DFT results

$\mathrm{Li_{Pd}}$ (site 3 of 3) in vysotskite (PdS) [P4$_2$/m, No. 84] (1/16 substitution) was studied in HSE06 (remark: doubtful: a missing or small moment may come from starting with too little spin, or none), where its calculated energy of the lowest unoccupied state relative to the highest occupied state equals 0.000 eV.

Within HSE06, $\mathrm{Na_{Cu}}$ in stannite-type SnCdCu$_2$Te$_4$ (1/8 substitution) is found to have a calculated energy of the lowest unoccupied state relative to the highest occupied state of 0.723 eV.

Within DD-r2SCANH, $\mathrm{F_{i}}$[0] in Sc$_2$CsF$_7$ [Cmmm, No. 65] (30-site supercell) is found to have a calculated energy of the lowest unoccupied state relative to the highest occupied state of 6.966 eV, a net μ$_{spin}$ per cell of 1 Bohr magnetons and a highest spin moment of any atom of 0.493 Bohr magnetons.

Within PBEsol, P substituting for Se (site 3 of 5) in Cd3Hg2Se5 [Cm] (1 in 15) is found to have a calculated energy of the lowest unoccupied state relative to the highest occupied state of 0.000 eV.

Within revPBE0, $\mathrm{P_{O}}$ (site 1 of 3) in hexagonal perovskite Ta$_4$Ba$_5$O$_{15}$ (1/15 substitution) is found to have a calculated energy of the lowest unoccupied state relative to the highest occupied state of 0.000 eV.

$\mathrm{Se_{O}}$ in β-PbO$_2$ (1/16 substitution) was studied in LAK, where its calculated energy of the lowest unoccupied state relative to the highest occupied state equals 0.189 eV.

Within r2SCAN-L, ordered In$_{0.75}$Ga$_{0.25}$As [Pmm2, No. 25] is found to have a calculated energy of the lowest unoccupied state relative to the highest occupied state of 0.036 eV.

Within PBEsol, $\mathrm{As_{Se}}$ in ordered Mg$_{0.5}$Cd$_{0.5}$S$_{0.5}$Se$_{0.5}$ [Pmc2$_1$, No. 26] (1/8 substitution) is found to have a calculated energy of the lowest unoccupied state relative to the highest occupied state of 0.250 eV.

Within r2SCAN, a neutral Cu-on-S antisite in Cu2ZnGeS2Se2 [Fmm2] (40-atom cell) is found to have a calculated energy of the lowest unoccupied state relative to the highest occupied state of 0.046 eV.

$\mathrm{v_{S}}$[0] (site 1 of 4) in Sn$_3$TiS$_4$Se$_4$ [Pm, No. 6] (24-site supercell) was studied in r2SCAN+D3(BJ), where its calculated energy of the lowest unoccupied state relative to the highest occupied state equals 0.000 eV.

$\mathrm{Mg_{Pt}}$[0] in Pt$_2$HfMgSb$_2$ [Fdd2, No. 43] (24-site supercell) was studied in rev-vdW-DF2, where its calculated energy of the lowest unoccupied state relative to the highest occupied state equals 0.000 eV.

$\mathrm{C_{P}}$ in Cu$_2$AgPS$_4$ [Pmn2$_1$, No. 31] (12.5% C-doped) was studied in HSE06, where its calculated energy of the lowest unoccupied state relative to the highest occupied state equals 0.000 eV.

As substituting for Te (site 1 of 3) in WMoSTe3 [Cm] (1 in 12) was studied in r2SCAN+rVV10 (remark: doubtful: the moment doesn't fit the electron count, so bands are partly filled on this k-mesh), where its calculated energy of the lowest unoccupied state relative to the highest occupied state equals 0.000 eV.

A neutral Sr vacancy (site 1 of 2) in Sr3GeSe4 [Pmn21] (32-atom cell) was studied in PBEsol, where its calculated energy of the lowest unoccupied state relative to the highest occupied state equals 0.493 eV.

Within HSE06, Rh(Ni) in barium nickel oxide BaNiO3 [No. 186] (1/6 substitution) is found to have a calculated energy of the lowest unoccupied state relative to the highest occupied state of 1.931 eV, a net μ$_{spin}$ per cell of 1 Bohr magnetons and a highest spin moment of any atom of 0.647 Bohr magnetons.

Within PBEsol, $\mathrm{P_{S}}$ (site 3 of 3) in ordered PbS$_{0.75}$Se$_{0.25}$ [Cmmm, No. 65] (1/12 substitution) is found to have a calculated energy of the lowest unoccupied state relative to the highest occupied state of 0.000 eV.